DFT results

r²SCAN+rVV10 predicts that AgSnCl3 (R3c) has a magnetic moment of 0.00 μB/atom.

r²SCAN gives Pt₃CdIn₅ (P3m1, No. 156) a magnetic moment of 0.00 μB/atom.